Calculated properties

Formula	Space group	Functional	Remark	ΔE_f [eV atom⁻¹]	experiment
SrYSi4	I-4m2	r²SCAN	-	-0.50	-
Sr4O3F2	C2/m	GGA-PBEsol	-	-3.12	-
V2Pt3 intermetallic	I4/mmm	MACE-MPA-0 (machine-learned potential)	-	-0.53	-
PdGa7 intermetallic	Fm-3m	r²SCAN	-	0.00	-
CaMg2Ag3 intermetallic	P4/mmm	r²SCAN	-	-0.21	-
La2Ru3Co intermetallic	R-3m	BEEF-vdW	-	-0.14	-
SrN3Br	P21/m	BEEF-vdW	-	-0.84	-
LiInO2	I41/amd	MS2	doubtful: it includes the strain energy of another functional's geometry	-1.78	-
SnPb4SSe4	R3m	BEEF-vdW	-	-0.57	-
WTi2C2Si	P63mc	rSCAN	-	-0.70	-
RbCs2As (rubidium cesium arsenide)	Fm-3m	LDA	-	-0.46	-
HfAuCuZn	F-43m	WC	-	-0.36	-
La5P4As	Immm	SevenNet-l3i5 (machine-learned potential)	-	-1.61	-
Zr2TiHfS6Se2	Cm	r2SCAN+D3(BJ)	-	-1.72	-
Cu3Co4Ge2 (copper cobalt germanide)	P-3m1	HSE	doubtful	-0.03	-
YSc2In3	P4/mmm	GGA-PBEsol	-	-0.51	-
GaAl3N3Bi	P3m1	r²SCAN	doubtful: it includes the strain energy of another functional's geometry	-1.03	-
TiSiP2	Pm	RPA@r2SCAN	doubtful: it includes the strain energy of another functional's geometry	-0.57	-
GaAlZn3CdAg2S8	P1	r2SCAN+SOC	doubtful: it includes the strain energy of another functional's geometry	-0.86	-
Pt2NbS5Se	P3m1	LDA	doubtful: it includes the strain energy of another functional's geometry	-0.68	-
Cs2KTlF4	Cm	PET-MAD-S 1.6 (machine-learned potential)	-	-2.63	-
MgHg2Zn2S5 (magnesium mercury zinc sulfide)	I-4m2	GGA-PBEsol	-	-0.68	-
Heusler InAg2Ce	-	GGA-PBEsol	-	-0.25	-
matlockite (PbFCl)	-	HSE	-	-1.85	formation enthalpy = -534.7 kJ/mol, or -1.847 eV/atom (298 K)